DFT results

Crystal, Symmetry, Theory, Average volume per atom [Å3/atom]
triclinic SbPS, "P1, No. 1", r²SCAN+D3(BJ), 26.2